DFT results

r2SCAN gives SnLa2CaO6 (No. 148) a volume of 14.5 Å³ per atom.
r2SCAN+rVV10 predicts that In2Mg3Cl8 (No. 186) has an energy of formation of -1.81 eV per atom.
r2SCAN gives Pb2O3(100) surface (No. 14) an ionization potential of 5.66 eV.
G0W0 with spin-orbit coupling predicts that Bi2Ge2O7 (No. 227) has a calculated band gap of 3.95 eV.
r2SCAN gives TaAlCa2O6(10-14) surface (No. 148) a surface energy of 1.51 J/m².
r2SCAN gives NiHoSi2 (No. 63) a mean energy of a set of vacancies of 1.82 eV.
r2SCAN predicts that NiTaP (No. 62) has a density of 11.76 g/cm³, an energy above competing phases of 1 meV/atom, a cohesive energy of 6.11 eV/atom and a states at Fermi level of 0.13 per eV per atom.
band alignment (HSE06, as a correction to r2SCAN+rVV10) gives CdLi2GeSe2S2(010) surface (No. 31) (against: water) a margin for making hydrogen at pH 7 by HSE06 of 0.71 eV, a margin for making oxygen at pH 7 by HSE06 of 1.21 eV and a limiting margin for splitting neutral water by HSE06 at the most stable face of 0.71 eV.